{"formula": "SnZr3", "sg": "Fm-3m, cubic", "xc": "SevenNet-0 (machine-learned potential)", "softest optical mode frequency at q = 0 (negative if unstable) [1/cm]": 108.9}
{"formula": "Si", "sg": "Ia-3", "case": "at 4.5 GPa", "xc": "SCC-DFTB (tight binding)", "softest optical mode frequency at q = 0 (negative if unstable) [1/cm]": 165.3}
{"formula": "Zn2Cd3S3Se2", "sg": "Cm, monoclinic", "xc": "Stillinger-Weber (force field)", "softest optical mode frequency at q = 0 (negative if unstable) [1/cm]": 86.83}
{"formula": "LiSrGaP2", "sg": "I-4m2", "case": "+1% uniaxial strain along [110]", "xc": "DFT (PBEsol)", "softest optical mode frequency at q = 0 (negative if unstable) [1/cm]": 76.85}
{"formula": "CdCaCl4", "case": "sheet, with the lattice vectors of CaZnCl4", "xc": "MACE-MPA-0 (machine-learned potential)", "softest optical mode frequency at q = 0 (negative if unstable) [1/cm]": 53.21}
{"formula": "WS2", "case": "sheet, +0.8% biaxial strain in its plane", "xc": "WC", "softest optical mode frequency at q = 0 (negative if unstable) [1/cm]": 291.5}
{"formula": "MoSTe", "sg": "R3m", "case": "+1.2% biaxial strain in the (0001) plane", "xc": "PET-OMat-S+D3(BJ) (machine-learned potential)", "softest optical mode frequency at q = 0 (negative if unstable) [1/cm]": 169.2}
{"formula": "cuprite (cuprous oxide)", "case": "+1.5% (001) biaxial strain", "xc": "rigid-ion Morse (force field)", "softest optical mode frequency at q = 0 (negative if unstable) [1/cm]": -50.26}
{"formula": "Ge3C", "sg": "P3m1", "xc": "MACE-MPA-0 (machine-learned potential)", "softest optical mode frequency at q = 0 (negative if unstable) [1/cm]": 50.98}
{"formula": "CuAgLi", "sg": "Imma, orthorhombic", "xc": "DFT (PBEsol)", "softest optical mode frequency at q = 0 (negative if unstable) [1/cm]": 46.97}
{"formula": "hexagonal-diamond germanium", "xc": "GFN1-xTB (tight binding)", "softest optical mode frequency at q = 0 (negative if unstable) [1/cm]": 49.33}
{"formula": "AgCsO", "sg": "I4/mmm, tetragonal", "xc": "PET-MAD-S 1.6 (machine-learned potential)", "softest optical mode frequency at q = 0 (negative if unstable) [1/cm]": 32.91}
{"formula": "Pb2F2ClBr", "sg": "P4mm, tetragonal", "case": "ε_[100] = +1.5%, uniaxial", "xc": "DFT (PBE)", "softest optical mode frequency at q = 0 (negative if unstable) [1/cm]": 14.72, "mean clamped-ion dielectric constant": 4.786, "static refractive index n(0) averaged over directions": 2.188}
{"formula": "BiZnK4As", "sg": "R3m, rhombohedral", "xc": "PET-OMAD-S (machine-learned potential)", "softest optical mode frequency at q = 0 (negative if unstable) [1/cm]": 20.83}
{"formula": "Ga2In4P3Sb3", "sg": "P3m1, trigonal", "xc": "PET-MAD-S 1.6 (machine-learned potential)", "softest optical mode frequency at q = 0 (negative if unstable) [1/cm]": 26.01}
{"formula": "Sn2K", "sg": "Fd-3m, cubic", "xc": "SevenNet-0 (machine-learned potential)", "softest optical mode frequency at q = 0 (negative if unstable) [1/cm]": -55.41}